{"compound": "a-InGaZnO (In:Ga:Zn = 1:1:2)", "system": "Zn atom (bonded to 4 O; 3.10 Å from the defect) at an O vacancy with one H 4.8 Å away (charge -1; as H on metal; the missing O was bonded to 1 In and 2 Zn; the metals nearest to the vacant site are In at 1.4 Å, Zn at 2.0 Å, Zn at 2.5 Å, Zn at 3.1 Å and Zn at 3.3 Å)", "method": "r2SCAN", "remark": "not checked against measurements; a learned potential made the glass; metals trap two of the electrons, and in HSE06 such forms are almost never as stable as charge +1; without the cell's charged background, about 0.2 eV higher per unit of positive charge; with the core hole its sign may differ", "initial-state contribution to the Zn 1s binding energy shift from the average over Zn atoms in the defect-free film [eV]": 0.24, "ΔEB(Zn 1s, initial state) with respect to the same site in the defect-free cell [eV]": 0.10}
{"compound": "Na/Sc co-doped rocksalt ZnO with 8.33% Na and 8.33% Sc on the cation sites", "system": "relaxed lattice parameters and positions (zero stress), one Zn₄₀Na₄Sc₄O₄₈ SQS, no configurational averaging", "method": "r2SCAN+rVV10", "remark": "this method missed its lab check", "energy referenced to the wurtzite polymorph [meV per formula unit]": 22.1}
{"compound": "N replacing O, plus added H, near the interface of an amorphous HfO₂ layer on amorphous In₂O₃", "system": "z = 2.3 Å into amorphous In₂O₃, with z = 0 at interface 1", "method": "HSE06", "remark": "one site in one model; the passivant doesn't stay bonded at the defect; its depth differs with its charge", "total spin moment in charge state +1 [μ_B]": 1, "largest Hirshfeld-projected spin on any one atom, an N atom, charge state +1 [μ_B]": 0.80}
{"compound": "bilayer of GaSe-type Ga2SSe (S-Ga-Ga-Se from the bottom) with its upper layer shifted 1/6 of the cell's long diagonal from AbbA AccA stacking", "system": "sites lettered from the bottom, anions in capitals, AbbA BaaB is at 1/3", "method": "r2SCAN+rVV10", "remark": "not checked against measurements", "energy referenced to the AbbA BaaB stacking configuration [meV per unit cell]": 39.96, "interlayer separation measured between the facing planes of atoms [angstrom]": 3.616, "potential step (top vacuum minus bottom vacuum) [mV]": 441.4}